At the r²SCAN with semicore states level, low-density amorphous InGaZnO$_{4}$ (5.24 g/cm³) (no defects) (remark: such values missed their lab check; a learned potential made the glass) shows a mean size of the quadrupole coupling C_Q of ¹⁷O (mean over 8 quenched samples) of 4.07 MHz, a mean size of the quadrupole coupling C_Q of ¹⁷O (lowest of 8 quenched samples) of 3.86 MHz, a mean size of the quadrupole coupling C_Q of ¹⁷O (highest of 8 quenched samples) of 4.26 MHz, a scatter (1σ) of the mean size of the quadrupole coupling C_Q of ¹⁷O (over 8 quenched samples) of 0.13 MHz, a mean size of the quadrupole coupling C_Q of ⁶⁷Zn (mean over 8 quenched samples) of 26.5 MHz and a mean size of the quadrupole coupling C_Q of ⁶⁷Zn (lowest of 8 quenched samples) of 23.8 MHz.

According to r²SCAN with semicore states, the 108 O atoms in a-InGaO (In:Ga = 3:1) (quenched, defect-free, sample ID 4) (remark: such values missed their lab check; a learned potential made the glass) has a mean size of the quadrupole coupling C_Q of ¹⁷O (over all) of 3.65 MHz, a mean size of the quadrupole coupling C_Q of ¹⁷O (over the 50 bonded to 3 metals) of 4.93 MHz and a mean size of the quadrupole coupling C_Q of ¹⁷O (over the 57 bonded to 4 metals) of 2.55 MHz.

At the LAK on r²SCAN geometries level, the 96 O atoms in amorphous oxide with a metal composition of In:Ga:Zn = 4:2:3 (quenched, defect-free, sample ID 5) (remark: such values missed their lab check; a learned potential made the glass) shows a mean size of the quadrupole coupling C_Q of ¹⁷O (over all) of 3.16 MHz, a mean size of the quadrupole coupling C_Q of ¹⁷O (over the 42 bonded to 3 metals) of 4.26 MHz and a mean size of the quadrupole coupling C_Q of ¹⁷O (over the 53 bonded to 4 metals) of 2.31 MHz.

According to LAK on r²SCAN geometries, an amorphous oxide with a metal composition of In:Ga:Zn = 2:1:2 (no defects) (remark: such values missed their lab check; a learned potential made the glass) has a mean size of the quadrupole coupling C_Q of ¹⁷O (mean over 4 quenched samples) of 2.97 MHz, a mean size of the quadrupole coupling C_Q of ¹⁷O (lowest of 4 quenched samples) of 2.86 MHz, a mean size of the quadrupole coupling C_Q of ¹⁷O (highest of 4 quenched samples) of 3.16 MHz, a scatter (1σ) of the mean size of the quadrupole coupling C_Q of ¹⁷O (over 4 quenched samples) of 0.13 MHz, a mean size of the quadrupole coupling C_Q of ⁶⁷Zn (mean over 4 quenched samples) of 21.9 MHz and a mean size of the quadrupole coupling C_Q of ⁶⁷Zn (lowest of 4 quenched samples) of 19.8 MHz.